## 4H-SiC (No. 186), Zn-on-Si substitution, hexagonal Si site, spin moment 1 μB in charge state -1 and 0 μB in charge state -2
HSE06 results
transition level ε(−1/−2) measured from the VBM: 1.25 eV
transition level ε(−1/−2) measured down from the CBM: 1.89 eV